[PBE0-D3(BJ)//ωB97X-D3(BJ)] ionizing electron collision that splits a free AuF molecule to give F + Au⁺ + 2e (remark: not checked against measurements): thermochemical threshold energy at 0 K = 12.17 eV
[CCSD(T)//ωB97X-D3(BJ)] the gas-phase dissociative ionization e⁻ + ZrCl2(NH2)2 → ZrCl2(NH2)⁺ + NH2 + 2 e⁻ (remark: not checked against measurements): thermochemical threshold energy at 0 K = 11.41 eV
[r2SCAN-D4//ωB97X-D3(BJ)] the gas-phase dissociative ionization e⁻ + Ru(NH2)3 → Ru(NH2)2⁺ + NH2 + 2 e⁻ (remark: not checked against measurements): thermochemical threshold energy at 0 K = 10.55 eV
[B2GP-PLYP-D3(BJ)//ωB97X-D3(BJ)] gas-phase dissociative electron attachment e⁻ + RhCp(NMe3) → RhCp⁻ + NMe3 (remark: not checked against measurements): thermochemical threshold energy at 0 K = 0.64 eV
[ωB97M-V//ωB97X-D3(BJ)] gas-phase dissociative ionization e⁻ + CuCp(py) → CuCp⁺ + pyridine + 2 e⁻, py: pyridine (remark: not checked against measurements): thermochemical threshold energy at 0 K = 9.04 eV
[B2GP-PLYP-D3(BJ)//ωB97X-D3(BJ)] dissociative electron ionisation of an isolated ZnCl2(NH3) molecule giving neutral ZnCl(NH3), Cl⁺ and 2 outgoing electrons (remark: not checked against measurements): thermochemical threshold energy at 0 K = 17.48 eV
[ωB97M-V//ωB97X-D3(BJ)] gas-phase dissociative electron attachment e⁻ + Hnacnac → CH3NHC(CH2)CHC(CH3)NCH3⁻ + H, parent molecule: N,N'-dimethyl-2,4-pentanediimine (enamine) (remark: not checked against measurements): thermochemical threshold energy at 0 K = 2.45 eV
[r2SCAN-D4//ωB97X-D3(BJ)] the gas-phase dissociative electron attachment e⁻ + SiCl2(NMe2) → SiCl(NMe2) + Cl⁻ (remark: not checked against measurements): thermochemical threshold energy at 0 K = -0.62 eV
[B2GP-PLYP-D3(BJ)//ωB97X-D3(BJ)] gas-phase dissociative electron attachment e⁻ + BCl2(NHMe) → BCl2 + NHMe⁻ (remark: not checked against measurements): thermochemical threshold energy at 0 K = 5.21 eV
[CCSD(T)//ωB97X-D3(BJ)] gas-phase dissociative ionization e⁻ + TiF(NMe2) → Ti(NMe2)⁺ + F + 2 e⁻ (remark: not checked against measurements): thermochemical threshold energy at 0 K = 12.59 eV
[CCSD(T)//ωB97X-D3(BJ)] electron-impact ion-pair formation from gas-phase AlCl2(NC4H8) giving AlCl(NC4H8)⁺ and Cl⁻, ligand: pyrrolidino (remark: not checked against measurements): thermochemical threshold energy at 0 K = 8.55 eV
[PBE0-D3(BJ)//ωB97X-D3(BJ)] the gas-phase dissociative electron attachment e⁻ + CoF2(NH2) → CoF(NH2) + F⁻ (remark: not checked against measurements): thermochemical threshold energy at 0 K = 0.20 eV
[r2SCAN-D4//ωB97X-D3(BJ)] dissociative electron attachment to gas-phase ZrCl3(O2CH) producing ZrCl3⁻ and O2CH (remark: not checked against measurements; a ground state's spin is unsure): thermochemical threshold energy at 0 K = 3.72 eV
[B2GP-PLYP-D3(BJ)//ωB97X-D3(BJ)] gas-phase dissociative ionization e⁻ + GaH2(NHMe) → GaH(NHMe) + H⁺ + 2 e⁻ (remark: not checked against measurements): thermochemical threshold energy at 0 K = 16.99 eV
[ωB97M-V//ωB97X-D3(BJ)] loss of H⁻ from InH2I on gas-phase electron attachment to leave neutral InHI (remark: not checked against measurements): thermochemical threshold energy at 0 K = 2.15 eV
[PBE0-D3(BJ)//ωB97X-D3(BJ)] gas-phase dissociative electron attachment e⁻ + BMe(NMe2)2 → B(NMe2)2⁻ + CH3 (remark: not checked against measurements): thermochemical threshold energy at 0 K = 4.36 eV
[r2SCAN-D4//ωB97X-D3(BJ)] gas-phase dissociative ionization e⁻ + Sb(OEt)2 → Sb(OEt) + OEt⁺ (rearranged) + 2 e⁻ (remark: not checked against measurements): thermochemical threshold energy at 0 K = 9.12 eV
[B2GP-PLYP-D3(BJ)//ωB97X-D3(BJ)] electron-impact ion-pair formation from gas-phase AlHF giving AlH⁺ and F⁻ (remark: not checked against measurements): thermochemical threshold energy at 0 K = 10.06 eV
[r2SCAN-D4//ωB97X-D3(BJ)] the gas-phase dissociative ionization e⁻ + MoCpMe(CO)3 → MoCpMe(CO)2 + CO⁺ + 2 e⁻ (remark: not checked against measurements): thermochemical threshold energy at 0 K = 15.64 eV
[B2GP-PLYP-D3(BJ)//ωB97X-D3(BJ)] gas-phase dissociative ionization e⁻ + TiCp2Me2 → TiCp2Me⁺ + CH3 + 2 e⁻ (remark: not checked against measurements): thermochemical threshold energy at 0 K = 7.92 eV
[PBE0-D3(BJ)//ωB97X-D3(BJ)] gas-phase dissociative electron attachment e⁻ + Si(NEtMe)(OMe)3 → Si(OMe)3 + NEtMe⁻ (remark: not checked against measurements): thermochemical threshold energy at 0 K = 3.64 eV
[PBE0-D3(BJ)//ωB97X-D3(BJ)] gas-phase dissociative ionization e⁻ + ZnEt(OtBu) → Zn(OtBu)⁺ + C2H5 + 2 e⁻ (remark: not checked against measurements): thermochemical threshold energy at 0 K = 10.81 eV
[PBE0-D3(BJ)//ωB97X-D3(BJ)] the gas-phase dissociative electron attachment e⁻ + CF3OCHF2 → CF3OCHF + F⁻, parent molecule: difluoromethyl trifluoromethyl ether (remark: not checked against measurements): thermochemical threshold energy at 0 K = 1.91 eV
[PBE0-D3(BJ)//ωB97X-D3(BJ)] the gas-phase dissociative ionization e⁻ + Co(CO)(NO) → Co(NO) + CO⁺ + 2 e⁻ (remark: not checked against measurements; a ground state's spin is unsure; lacks the spin-orbit correction): thermochemical threshold energy at 0 K = 15.93 eV